Within CCSD(T)//ωB97X-D3(BJ), the gas-phase dissociative electron attachment e⁻ + TiCp(OH) → Ti(OH)⁻ + Cp (remark: not checked against measurements) is found to have a 0 K thermochemical limit for the reaction of 3.94 eV.
Within ωB97M-V//ωB97X-D3(BJ), the gas-phase ion-pair formation e⁻ + SnH3(OiPr) → SnH2(OiPr)⁺ + H⁻ + e⁻ (remark: not checked against measurements) is found to have a 0 K thermochemical limit for the reaction of 9.48 eV.
Within ωB97M-V//ωB97X-D3(BJ), the gas-phase dissociative ionization e⁻ + (SiH2O)3 → H5O3Si3⁺ (SMILES O1[SiH]O[SiH2]O[SiH2]1) + H + 2 e⁻ (parent molecule: cyclotrisiloxane) (remark: not checked against measurements) is found to have a 0 K thermochemical limit for the reaction of 10.66 eV.
e + MoCl₃Br → Br + MoCl₃+ + 2e (dissociative ionization, gas phase) was studied in CCSD(T)//ωB97X-D3(BJ) (remark: not checked against measurements; some of this molecule's thresholds have a large triples correction), where its 0 K thermochemical limit for the reaction equals 11.72 eV.
Within PBE0-D3(BJ)//ωB97X-D3(BJ), the gas-phase dissociative ionization e⁻ + SiMe(NC4H8) → SiMe + NC4H8⁺ (rearranged) + 2 e⁻ (ligand: pyrrolidino) (remark: not checked against measurements) is found to have a 0 K thermochemical limit for the reaction of 9.12 eV.
Within CCSD(T)//ωB97X-D3(BJ), e + GeF₂Br → Br + GeF₂+ + 2e (dissociative ionization, gas phase) (remark: not checked against measurements) is found to have a 0 K thermochemical limit for the reaction of 12.60 eV.
the gas-phase ion-pair formation e⁻ + (SiMeCl2)2 → CH3SiCl2SiCl2⁻ + CH3⁺ + e⁻ (parent molecule: 1,1,2,2-tetrachloro-1,2-dimethyldisilane) was studied in B2GP-PLYP-D3(BJ)//ωB97X-D3(BJ) (remark: not checked against measurements), where its 0 K thermochemical limit for the reaction equals 10.72 eV.
Within r2SCAN-D4//ωB97X-D3(BJ), dissociative ionization of gaseous Si(SiH₃)Cl₂ by electron impact to give SiCl₂ + SiH₃⁺ + 2 e⁻ (remark: not checked against measurements) is found to have a 0 K thermochemical limit for the reaction of 10.02 eV.
the gas-phase dissociative electron attachment e⁻ + MgH(OEt) → Mg(OEt) + H⁻ was studied in CCSD(T)//ωB97X-D3(BJ) (remark: not checked against measurements), where its 0 K thermochemical limit for the reaction equals 2.25 eV.
the gas-phase dissociative electron attachment e⁻ + RuMeF2 → RuF2 + CH3⁻ was studied in CCSD(T)//ωB97X-D3(BJ) (remark: not checked against measurements), where its 0 K thermochemical limit for the reaction equals 1.94 eV.
the gas-phase dissociative ionization e⁻ + MoCpH(CO)2 → MoCp(CO)2 + H⁺ + 2 e⁻ was studied in B2GP-PLYP-D3(BJ)//ωB97X-D3(BJ) (remark: not checked against measurements; a ground state's spin is unsure), where its 0 K thermochemical limit for the reaction equals 16.24 eV.
Within CCSD(T)//ωB97X-D3(BJ), the gas-phase dissociative electron attachment e⁻ + CF2=C=CF2 → C3F3⁻ + F (parent molecule: tetrafluoroallene) (remark: not checked against measurements) is found to have a 0 K thermochemical limit for the reaction of 2.93 eV.